1. orthorhombic Ge2N2O (010) (space group Cmc21, no. 36), d_slab = 11.7 Å: DFT-LDA computed minimum direct energy gap 1.717 eV